Relaxed structures from a DFT study of Ga on P's site at the In core of the 90° Shockley partial in InP (F-43m)

They can include metastable forms and reference structures, such as a clean host or a free molecule. Learned potentials proposed many of the starting structures, and made any amorphous part.

The defect in the dipole's cell (GaIn288P287, charge +1, net moment 1 μB), relaxed in r2SCAN:
576
Lattice="20.4103 -20.5032 0.021 22.9027 20.5032 -0.0398 0 0 16.707" pbc="T T T"
P 11.419 -10.691 0.025
P 28.304 -7.24 -0.003
In 8.99 -6.362 0.021
In 30.706 -6.415 0.019
P 30.787 -3.851 0.005
P 37.709 -3.926 -0.002
P 8.966 -3.799 0.031
In 4.008 -2.983 0.013
P 3.63 -0.436 0.049
P 36.888 2.927 -0.008
P 7.955 3.038 -0.001
P 31.878 6.348 0.038
P 17.392 6.391 -0.003
P 24.583 6.418 -0.01
In 34.306 7.231 -0.006
In 19.792 7.252 -0.01
In 27.007 7.265 -0.003
P 12.658 9.823 -0.014
P 19.833 9.81 0
P 27.056 9.828 -0.007
In 15.055 10.645 0.029
In 22.231 10.683 -0.012
In 29.479 10.685 0.008
P 22.198 13.244 -0.016
P 29.472 13.253 -0.011
In 17.406 14.031 -0.006
In 24.605 14.102 -0.02
P 24.494 16.663 -0.037
In 19.658 17.491 -0.032
In 8.62 0.542 0.122
In 31.86 3.771 0.111
P 15.017 13.19 0.086
In 33.192 -3.082 0.287
P 33.942 -0.613 0.902
P 36.016 -0.629 1.741
P 12.788 -3.847 2.014
P 30.042 -0.492 2.001
P 15.623 -0.411 1.97
P 22.902 -0.428 2.041
In 18.072 0.415 2.032
In 25.35 0.449 1.982
In 40.885 0.441 2.031
In 11.406 0.696 2.018
In 9.054 7.335 2.044
In 23.252 17.508 2.047
P 22.89 20.057 2.028
P 17.645 -17.517 2.087
In 20.055 -16.655 2.091
P 19.923 -14.101 2.092
P 27.084 -14.029 2.076
In 15.035 -13.289 2.1
In 22.326 -13.242 2.09
P 15.042 -10.712 2.097
P 22.289 -10.685 2.086
P 29.447 -10.635 2.08
In 31.863 -9.874 2.088
In 10.213 -9.795 2.119
In 17.464 -9.837 2.094
In 24.684 -9.812 2.087
P 17.518 -7.269 2.093
P 24.721 -7.258 2.081
P 31.85 -7.34 2.09
P 10.238 -7.212 2.112
In 12.694 -6.398 2.07
In 19.942 -6.41 2.086
In 27.117 -6.404 2.081
P 5.273 -3.805 2.111
P 20.088 -3.849 2.084
P 27.224 -3.849 2.07
In 36.525 -3.141 2.101
In 15.247 -2.959 2.057
In 22.511 -2.972 2.07
In 29.622 -3.031 2.089
In 7.705 -2.909 2.121
In 4.884 0.438 2.112
P 4.419 2.977 2.077
P 18.436 2.962 2.063
P 25.682 2.993 2.053
P 11.361 3.214 2.107
In 35.548 3.706 2.079
In 20.845 3.84 2.064
In 28.143 3.82 2.067
In 6.762 3.935 2.062
In 13.786 3.941 2.074
P 35.509 6.301 2.07
P 20.978 6.398 2.078
P 28.23 6.386 2.078
P 13.831 6.475 2.083
In 30.667 7.224 2.131
In 16.238 7.265 2.088
In 23.384 7.274 2.077
P 16.248 9.809 2.111
P 23.435 9.835 2.079
P 30.701 9.804 2.096
In 18.641 10.661 2.089
In 25.848 10.697 2.079
P 18.599 13.214 2.091
P 25.833 13.262 2.071
In 20.986 14.085 2.073
In 28.252 14.13 2.076
P 20.862 16.642 2.055
In 34.234 -6.529 2.221
P 7.368 -0.347 2.2
P 33.031 2.88 2.249
P 34.174 -3.993 2.41
In 32.349 0.414 2.646
In 28.813 0.429 4.033
In 37.107 0.421 3.99
In 11.624 -2.968 4.115
P 12.307 -0.473 4.067
P 3.594 -0.442 4.144
P 26.421 -0.43 4.119
P 39.594 -0.441 4.05
In 1.177 0.429 4.138
In 21.7 0.434 4.134
P 14.909 2.984 4.142
P 22.044 2.982 4.144
P 36.861 2.961 4.147
In 39.303 3.825 4.129
In 24.47 3.852 4.141
P 24.466 16.649 4.141
In 19.658 17.522 4.131
P 21.243 -17.526 4.18
In 23.637 -16.659 4.183
P 16.285 -14.121 4.181
P 23.511 -14.106 4.18
In 18.703 -13.257 4.178
In 25.895 -13.229 4.182
P 11.424 -10.705 4.198
P 18.682 -10.696 4.176
P 25.853 -10.681 4.177
In 13.846 -9.818 4.189
In 21.092 -9.834 4.174
In 28.243 -9.839 4.171
P 21.141 -7.274 4.169
P 28.247 -7.302 4.172
P 13.883 -7.244 4.187
In 30.663 -6.577 4.184
In 16.315 -6.379 4.177
In 23.542 -6.398 4.167
In 9.035 -6.272 4.198
P 30.643 -4.057 4.163
P 37.72 -3.901 4.201
P 16.43 -3.807 4.176
P 23.68 -3.842 4.158
P 9.062 -3.661 4.208
In 3.968 -2.989 4.18
In 18.89 -2.973 4.166
In 26.083 -2.976 4.154
P 19.242 -0.426 4.153
In 14.698 0.423 4.178
P 29.342 2.947 4.178
P 7.859 3.122 4.173
In 17.303 3.84 4.163
In 10.204 4.056 4.212
P 31.873 6.339 4.243
P 17.399 6.395 4.177
P 24.597 6.414 4.157
P 10.234 6.573 4.153
In 34.309 7.214 4.166
In 12.652 7.312 4.17
In 19.797 7.252 4.169
In 27.02 7.272 4.161
P 12.645 9.848 4.172
P 19.83 9.807 4.174
P 27.075 9.841 4.163
In 15.058 10.625 4.207
In 22.227 10.678 4.168
In 29.499 10.716 4.175
P 22.189 13.236 4.161
P 29.513 13.298 4.162
In 17.407 14.046 4.184
In 24.593 14.092 4.155
In 31.843 3.762 4.332
P 15.037 13.162 4.261
In 8.363 0.604 4.398
In 32.931 -3.116 4.489
P 32.249 -0.629 5.126
In 10.805 0.617 5.77
P 30.167 -0.622 5.944
P 36.14 -0.503 6.137
In 40.848 0.423 6.144
P 20.1 -3.847 6.243
In 29.583 -3.115 6.235
In 22.519 -2.97 6.247
P 22.888 -0.425 6.227
In 25.309 0.464 6.227
P 18.473 2.973 6.248
P 25.66 3.005 6.242
P 11.415 3.071 6.203
In 20.878 3.841 6.241
In 13.809 3.886 6.24
In 28.107 3.85 6.237
P 13.828 6.435 6.24
In 9.038 7.342 6.249
In 23.396 7.266 6.247
P 25.81 13.236 6.244
In 20.985 14.094 6.246
In 28.225 14.092 6.242
P 20.853 16.653 6.225
In 23.244 17.517 6.225
P 22.886 20.069 6.185
P 17.615 -17.531 6.261
In 20.03 -16.669 6.266
P 19.909 -14.113 6.27
P 27.073 -14.047 6.286
In 15.081 -13.25 6.276
In 22.312 -13.251 6.269
P 15.066 -10.687 6.271
P 22.28 -10.693 6.266
P 29.44 -10.626 6.269
In 31.855 -9.856 6.286
In 10.219 -9.792 6.283
In 17.485 -9.826 6.263
In 24.673 -9.818 6.262
P 17.535 -7.263 6.252
P 24.707 -7.265 6.26
P 31.85 -7.319 6.296
P 10.237 -7.205 6.284
In 19.955 -6.406 6.255
In 27.104 -6.426 6.261
In 12.679 -6.337 6.277
P 5.212 -3.856 6.266
P 27.187 -3.876 6.256
P 12.747 -3.749 6.293
In 36.521 -3.05 6.274
In 7.62 -2.939 6.272
In 15.247 -2.933 6.29
P 6.995 -0.444 6.31
In 4.629 0.424 6.292
In 18.103 0.428 6.288
P 4.371 2.98 6.268
In 35.645 3.829 6.279
In 6.728 3.907 6.276
P 20.992 6.401 6.253
P 28.22 6.409 6.258
P 35.561 6.388 6.256
In 16.229 7.257 6.268
In 30.656 7.253 6.306
P 16.244 9.804 6.294
P 23.434 9.825 6.253
P 30.7 9.826 6.271
In 18.64 10.652 6.262
In 25.846 10.676 6.251
P 18.604 13.203 6.263
In 34.245 -6.52 6.364
P 15.648 -0.39 6.383
P 33.219 2.934 6.431
P 34.2 -3.977 6.482
In 33.854 0.461 6.819
P 10.513 -0.475 8.067
P 26.607 -0.416 8.245
In 29.104 0.441 8.185
In 37.384 0.394 8.172
In 28.263 -9.774 8.35
P 13.901 -7.252 8.34
P 21.141 -7.264 8.348
In 16.339 -6.411 8.346
In 23.545 -6.389 8.348
P 16.482 -3.854 8.335
P 23.69 -3.828 8.338
In 18.925 -2.993 8.34
In 11.279 -2.938 8.279
In 26.094 -2.946 8.337
P 19.327 -0.454 8.336
P 39.779 -0.455 8.287
In 21.735 0.441 8.322
P 36.889 2.924 8.348
P 7.929 2.99 8.326
P 22.052 2.988 8.337
P 29.375 2.979 8.306
P 15.001 3.113 8.331
In 39.308 3.832 8.328
In 10.273 3.943 8.286
In 17.376 3.908 8.339
In 24.47 3.865 8.335
P 24.589 6.419 8.343
P 10.242 6.482 8.306
In 34.307 7.232 8.347
In 12.649 7.276 8.324
In 19.831 7.286 8.344
P 12.649 9.813 8.337
P 27.052 9.821 8.347
In 22.241 10.693 8.342
P 22.192 13.25 8.337
P 29.445 13.233 8.34
In 17.405 14.03 8.348
In 24.597 14.098 8.333
P 24.469 16.655 8.317
In 19.659 17.492 8.324
P 21.221 -17.53 8.363
In 23.608 -16.654 8.369
P 16.293 -14.116 8.365
P 23.507 -14.097 8.363
In 18.709 -13.251 8.362
In 25.883 -13.188 8.357
P 11.421 -10.688 8.377
P 18.683 -10.69 8.355
P 25.87 -10.639 8.354
In 13.848 -9.824 8.358
In 21.093 -9.826 8.354
P 28.3 -7.228 8.353
In 8.957 -6.393 8.372
In 30.706 -6.413 8.372
P 37.71 -3.926 8.353
P 8.86 -3.834 8.37
P 30.787 -3.849 8.358
In 3.977 -2.993 8.363
P 3.551 -0.452 8.42
In 1.124 0.421 8.36
In 8.148 0.416 8.394
P 17.438 6.449 8.353
P 31.878 6.351 8.391
In 27.012 7.26 8.351
P 19.844 9.836 8.353
In 15.047 10.64 8.382
In 29.474 10.67 8.362
P 15.015 13.186 8.439
In 14.528 0.601 8.497
In 31.859 3.773 8.463
In 33.194 -3.082 8.64
P 33.945 -0.613 9.255
In 12.031 0.64 9.735
P 36.019 -0.63 10.096
P 12.751 -3.729 10.304
In 25.362 0.452 10.34
P 27.08 -14.054 10.427
In 15.036 -13.295 10.45
P 15.048 -10.72 10.441
P 22.288 -10.684 10.443
P 29.441 -10.636 10.425
In 31.858 -9.875 10.436
In 17.47 -9.843 10.444
In 24.681 -9.808 10.443
P 17.528 -7.276 10.441
P 24.719 -7.253 10.436
P 31.849 -7.341 10.442
In 19.948 -6.412 10.438
In 27.114 -6.397 10.438
In 12.68 -6.317 10.393
P 20.1 -3.85 10.436
P 27.222 -3.842 10.425
In 22.52 -2.966 10.425
In 29.621 -3.029 10.442
In 15.275 -2.95 10.401
P 30.037 -0.489 10.352
P 15.839 -0.446 10.442
P 22.919 -0.423 10.404
In 18.224 0.422 10.449
In 40.888 0.438 10.406
P 4.394 2.975 10.429
P 18.483 2.977 10.43
P 25.687 2.997 10.415
P 11.426 3.073 10.35
In 35.548 3.705 10.433
In 28.147 3.823 10.424
In 6.746 3.903 10.376
In 20.88 3.852 10.431
In 13.789 3.967 10.386
P 35.509 6.3 10.422
P 20.995 6.408 10.434
P 28.233 6.389 10.435
P 13.839 6.496 10.427
In 9.044 7.335 10.372
In 16.247 7.278 10.44
In 23.397 7.278 10.434
P 23.436 9.837 10.433
In 18.644 10.669 10.444
In 25.848 10.691 10.434
P 18.599 13.221 10.447
P 25.82 13.253 10.426
In 20.987 14.088 10.431
In 28.237 14.11 10.432
P 20.862 16.645 10.415
In 23.252 17.509 10.411
P 22.896 20.059 10.429
P 17.642 -17.521 10.45
In 20.05 -16.656 10.459
P 19.92 -14.103 10.452
In 22.32 -13.241 10.453
In 10.22 -9.786 10.471
P 10.241 -7.198 10.456
P 5.234 -3.83 10.462
In 36.526 -3.142 10.456
In 7.661 -2.959 10.501
In 4.769 0.43 10.491
In 30.671 7.228 10.486
P 16.251 9.82 10.465
P 30.706 9.81 10.451
In 34.233 -6.53 10.574
P 7.226 -0.412 10.604
P 33.03 2.88 10.602
P 34.174 -3.994 10.763
In 32.347 0.415 10.996
P 12.165 -0.388 12.123
In 37.104 0.421 12.347
P 39.589 -0.442 12.416
In 28.815 0.43 12.389
In 10.27 4.033 12.406
P 21.256 -17.526 12.545
P 16.284 -14.121 12.536
P 23.516 -14.107 12.54
In 18.701 -13.256 12.536
In 25.9 -13.234 12.529
P 11.423 -10.703 12.549
P 18.68 -10.697 12.532
P 25.855 -10.685 12.528
In 13.844 -9.814 12.516
In 21.09 -9.833 12.53
In 28.245 -9.842 12.522
P 21.14 -7.274 12.525
P 28.247 -7.305 12.525
P 13.883 -7.239 12.484
In 30.663 -6.578 12.537
In 16.321 -6.393 12.523
In 23.541 -6.396 12.523
P 30.642 -4.057 12.515
P 16.444 -3.829 12.517
P 23.68 -3.84 12.515
In 18.9 -2.981 12.517
In 26.083 -2.973 12.512
In 11.635 -2.902 12.468
P 26.423 -0.427 12.481
In 1.205 0.43 12.54
In 14.613 0.407 12.495
In 21.751 0.436 12.521
P 29.343 2.948 12.535
P 14.886 2.978 12.468
P 22.053 2.986 12.52
P 36.859 2.962 12.503
P 7.906 3.132 12.494
In 17.284 3.83 12.504
In 39.302 3.825 12.488
In 24.476 3.856 12.507
P 17.398 6.39 12.526
P 24.6 6.418 12.517
P 10.245 6.555 12.458
In 34.308 7.216 12.518
In 12.655 7.324 12.508
In 19.796 7.251 12.519
In 27.023 7.275 12.519
P 19.832 9.807 12.527
P 27.077 9.844 12.519
P 12.645 9.857 12.522
In 22.229 10.679 12.522
In 29.501 10.719 12.531
P 22.193 13.238 12.518
P 29.517 13.301 12.514
In 17.408 14.048 12.541
In 24.597 14.095 12.514
P 24.476 16.654 12.502
In 19.658 17.523 12.491
In 23.651 -16.66 12.552
In 9.043 -6.277 12.551
P 37.72 -3.901 12.558
P 9.079 -3.668 12.551
In 3.982 -2.992 12.553
P 3.638 -0.44 12.596
P 19.315 -0.441 12.572
P 31.874 6.341 12.598
In 15.059 10.628 12.561
P 15.037 13.165 12.616
In 8.302 0.626 12.678
In 31.843 3.763 12.686
In 32.93 -3.117 12.841
P 32.248 -0.63 13.478
In 11.009 0.713 14.084
P 30.167 -0.625 14.298
P 36.132 -0.504 14.489
In 40.849 0.428 14.505
P 11.379 3.194 14.503
P 17.622 -17.526 14.619
In 20.04 -16.666 14.627
P 19.911 -14.11 14.627
P 27.096 -14.042 14.628
In 15.077 -13.244 14.624
In 22.315 -13.25 14.626
P 15.058 -10.681 14.61
P 22.28 -10.692 14.621
P 29.451 -10.64 14.612
In 31.86 -9.854 14.64
In 10.218 -9.795 14.638
In 17.48 -9.826 14.617
In 24.674 -9.82 14.613
P 17.529 -7.266 14.608
P 24.707 -7.267 14.613
P 31.85 -7.317 14.649
P 10.243 -7.211 14.634
In 12.694 -6.374 14.59
In 19.951 -6.411 14.611
In 27.105 -6.432 14.616
P 20.097 -3.854 14.602
P 27.187 -3.881 14.61
P 5.271 -3.821 14.628
P 12.771 -3.816 14.591
In 29.583 -3.118 14.589
In 15.235 -2.971 14.616
In 22.518 -2.976 14.606
In 36.519 -3.049 14.629
In 7.709 -2.947 14.648
P 22.908 -0.434 14.613
In 18.043 0.415 14.632
In 25.322 0.463 14.597
P 4.435 2.978 14.617
P 18.425 2.961 14.605
P 25.664 3.005 14.605
In 20.842 3.834 14.601
In 35.642 3.832 14.633
In 6.787 3.919 14.627
In 13.797 3.916 14.554
In 28.11 3.851 14.596
P 20.978 6.394 14.608
P 28.22 6.41 14.615
P 35.559 6.389 14.608
P 13.832 6.458 14.584
In 9.068 7.325 14.575
In 16.234 7.262 14.615
In 23.386 7.267 14.603
P 16.249 9.807 14.648
P 23.436 9.828 14.608
P 30.699 9.826 14.626
In 18.644 10.653 14.616
In 25.85 10.687 14.607
P 18.608 13.203 14.619
P 25.831 13.252 14.599
In 20.989 14.094 14.602
In 28.25 14.116 14.602
P 20.86 16.653 14.581
In 23.251 17.518 14.586
P 22.887 20.068 14.558
In 34.245 -6.518 14.719
P 15.566 -0.415 14.697
In 4.825 0.434 14.688
In 30.655 7.253 14.662
P 34.198 -3.976 14.837
P 7.29 -0.398 14.796
P 33.218 2.935 14.784
In 33.849 0.461 15.172
Ga 11.428 -0.415 16.385
In 29.11 0.437 16.541
In 37.375 0.398 16.521
P 39.766 -0.457 16.633
P 26.617 -0.424 16.609
In 10.278 4.002 16.649
P 21.254 -17.524 16.71
In 23.649 -16.658 16.719
P 16.288 -14.107 16.717
P 23.524 -14.1 16.71
In 18.705 -13.246 16.716
In 25.897 -13.186 16.703
P 18.678 -10.685 16.711
P 25.876 -10.639 16.702
In 13.849 -9.832 16.708
In 21.09 -9.826 16.709
In 28.274 -9.79 16.699
P 13.898 -7.267 16.684
P 21.137 -7.266 16.704
In 16.329 -6.41 16.7
In 23.543 -6.396 16.703
P 16.464 -3.852 16.691
P 23.689 -3.835 16.695
In 11.451 -2.964 16.678
In 18.907 -3.002 16.692
In 26.093 -2.952 16.692
P 19.277 -0.457 16.682
In 1.181 0.428 16.698
In 21.697 0.435 16.677
In 14.172 0.514 16.694
P 14.849 3.014 16.676
P 22.032 2.982 16.687
P 29.378 2.976 16.661
In 17.264 3.833 16.691
In 39.305 3.84 16.679
In 24.456 3.863 16.688
P 10.26 6.528 16.667
In 12.672 7.289 16.682
